| Crystal | Symmetry | Method | Remark | Net magnetic moment [μB/atom] |
|---|---|---|---|---|
| Ba1 Ga1 H5 | Pmn2$_{1}$, #31 | r²SCAN | - | 0.00 |
| Au2 Li1 Si1 | Pnma, #62 | r²SCAN | - | 0.00 |
| Ge2 Hf1 Te4 | R$\bar{3}$m, #166 | r2SCAN+rVV10 | - | 0.00 |
| Ba2 Rh12 Sb7 | P$\bar{6}$, #174 | r²SCAN | - | 0.00 |
| Pb1 S2 | P4$_{2}$/nmc, #137 | HSE06+D3 | - | 0.00 |
| Hg1 S4 Si1 Zn1 | I$\bar{4}$, #82 | r²SCAN | - | 0.00 |
| As1 In3 Se6 | P$\bar{1}$, #2 | HSE06+D3 | - | 0.00 |
| As16 Be7 Bi1 Sn8 | I$\bar{4}$, #82 | r²SCAN | - | 0.00 |
| Dy2 Pb1 Te4 | P2/m, #10 | r2SCAN+rVV10 | 4f moments left out | 0.00 |
| rock-salt CdO | - | HSE06 | - | 0.00 |
| Ca3 Mg5 O24 Si8 | P1, #1 | r²SCAN | - | 0.00 |
| Nb2 Te6 Zr1 | P$\bar{3}$1m, #162 | rev-vdW-DF2 | - | 0.00 |
| NaCl-type GaN | - | r2SCANh | - | 0.00 |
| Nb3 S1 Se3 | P6$_{3}$/m, #176 | r2SCAN+rVV10 | - | 0.00 |
| pyrite-type RuSe$_{2}$ | - | r2SCAN+rVV10 | - | 0.00 |
| Mg2TiIr3 | Cmmm | r²SCAN | - | 0.00 |
| C$_{2}$H$_{4}$O$_{2}$N$_{2}$ | P2$_{1}$/c, #14 | r2SCAN+rVV10 | - | 0.00 |
| Ba7 O32 Pb1 Sr8 | P1, #1 | r²SCAN | - | 0.00 |
| Cu3 Nb2 O8 | P$\bar{1}$, #2 | r2SCAN+U | - | 0.00 |
| Br2 Er2 O5 Ra3 | I4/mmm, #139 | r²SCAN | 4f moments left out | 0.00 |
| palmierite-type Ba3Nb2O8 | R-3m | HSE06 | - | 0.00 |
| O7 P2 Si1 | P6$_{3}$/m, #176 | r2SCAN+rVV10 | - | 0.00 |
| Al1 Si5 Sn18 Zr30 | R$\bar{3}$m, #166 | r²SCAN | - | 0.00 |
| Al1 Mg1 Pd2 | P4/mmm, #123 | r²SCAN | - | 0.00 |
| MgCr2F12 | R-3 | r2SCAN+rVV10 | the magnetic order is undecided | 0.13 |
| Pd3Au4 | Immm | r2SCAN+rVV10 | - | 0.00 |
| Ba1 O12 Sr3 Zr4 | Pm, #6 | HSE06 | - | 0.00 |
| SrBi2Nb2O9 | Cmc21 | r²SCAN | - | 0.00 |
| Ag24SbP7Se32 | Cm | r2SCANh | - | 0.00 |
| Gd2 Na2 Sb2 Se9 | C2/m, #12 | r2SCAN+rVV10 | the magnetic order is undecided | 0.00 |
| Nb1 O6 Sb1 Ti1 | P$\bar{1}$, #2 | r²SCAN | - | 0.00 |
| Ta2 Te1 | P4/nmm, #129 | optB86b-vdW | - | 0.00 |